Calculated properties

HSE06 hybrid DFT gives Li4 S6 Si1 Sn1 in P1, no. 1 an energy of mixing from Li2SiS3 and Li2SnS3 in the Cc structure of 2.885 meV/atom.